DFT results

Crystal & Symmetry & Case & Functional & Remark & Net spin on the atom (in its Voronoi cell) [electrons] \\
\hline
diamond cubic Si & Fd-3m & complex formed by a substitutional zinc dopant and a single vacancy, charge -1, spin 1/2, about Cs symmetry, nucleus: Si with 3 Si at 2.36 to 2.40 Å and 1 Zn at 2.72 Å, 4.13 Å from the atom with the most spin, mean of 2 alike & PBEsol on HSE06 geometries & - & 0.036 \\
4H-SiC & P63mc & interstitial N next to interstitial N, 4H polytype, charge -1, spin 1/2, about C1 symmetry, nucleus: C with 2 N at 1.38 to 1.40 Å and 2 Si at 1.84 to 1.86 Å, 1.38 Å from the atom with the most spin & r²SCAN on HSE06 geometries & this charge is never the stable one & 0.067 \\
monoclinic HfO2 & P21/c & gold atom occupying a hafnium lattice site, charge +2, spin 1/2, about C1 symmetry, nucleus: Hf with 7 O at 2.01 to 2.29 Å, 2.19 Å from the atom with the most spin, mean of 2 alike & PBEsol on HSE06 geometries & - & -0.008 \\